Computed values

According to SevenNet-l3i5+D3(BJ) (machine-learned potential), CdSiAsP in P-4 (2 + 2 superlattice) has a heat of formation of -0.14 eV per atom. At the TPSS level, In2CaBa2Sb4 in C2/m (remark: doubtful: it includes the strain energy of another functional's geometry) shows a heat of formation of -0.77 eV per atom. According to mBEEF, ZnFe4Ta in F-43m has a density of states within about 0.4 eV of the Fermi energy of 0.584 states/eV per atom, a near-E_F spin polarization of 1.58 % and a maximum local spin moment of 1.959 μ_B. At the DFT (PBEsol) level, ordered Mo0.5W0.5FePt2 in P4/mmm (1 + 1 superlattice) shows a bulk modulus B_0 of 264 GPa. At the BEEF-vdW level, IrFe3Ti2Hf2 in P4mm (2 + 2 superlattice) (remark: doubtful: the cells may be in different spin or electronic states, so their differences needn't come from the stated change) shows a density of states within about 0.4 eV of the Fermi energy of 0.729 states/eV per atom, a near-E_F spin polarization of 6.99 %, a maximum local spin moment of 0.627 μ_B, a magnetocrystalline anisotropy per atom (positive favours an easy axis over an easy plane) of -0.001 meV/atom, a MAE density (easy axis if positive) of -0.015 MJ/m³ and a local orbital moment on the most magnetic species of 0.004 μ_B. At the DFT (PBEsol) level, SbRh3 in Pm-3m shows a calculated bandgap energy of 0.00 eV. At the rev-vdW-DF2 level, 2H-CrS2 shows a calculated bandgap energy of 0.55 eV. According to DFT-LDA, In2Co in P4/mmm (remark: doubtful: it includes the strain energy of another functional's geometry) has a heat of formation of -0.06 eV per atom. At the PBEsol+D3(BJ) level, 2H-SiC in P63mc shows a Hill shear modulus of 185.3 GPa, an isotropic Young's modulus in the Voigt–Reuss–Hill (VRH) scheme of 435.8 GPa, a C11 of 506.3 GPa, a C12 of 113.8 GPa, a C13 of 55.60 GPa and a C33 of 556.2 GPa. When SiC (alpha, P63mc) is measured, the shear modulus is 180 GPa (ceramic, 298 K, sintered, nearly fully dense, B and C sintering aids). When SiC (α, P63mc) is measured, the Young's modulus is 450 GPa (pressureless-sintered dense commercial ceramic). According to DFT (PBEsol), ordered ScCu2Al1.5Ga1.5 in P6/mmm (2 + 2 superlattice) has a heat of formation of -0.32 eV per atom. According to revTPSS, Cr3Si-type PtV3 has a calculated bandgap energy of 0.00 eV. Experimentally, it has a band gap of 0 eV (A15, a metal, no gap). At the MACE-MPA-0 (machine-learned potential) level, MgCoPtIn in P4/mmm (2 + 2 superlattice) shows a heat of formation of -0.28 eV per atom. According to HSE06 hybrid DFT, NbMoAs4 in P2/m (1 + 1 superlattice) has a calculated bandgap energy of 0.00 eV. At the PBEsol+DMFT level, ZnCo4Hf in F-43m shows a largest long-lived d-shell local moment in the paramagnetic state of 0.392 μ_B, a maximum equal-time d-shell moment of 1.462 μ_B and an effective mass enhancement of 1.671. According to SevenNet-0 (machine-learned potential), Ga2Se2S in I41md has a bulk modulus B_0 of 23 GPa. At the PET-OMAD-S (machine-learned potential) level, BiLi2Sr2SbTe6 in Pm (1 + 1 superlattice) shows a heat of formation of -0.85 eV per atom.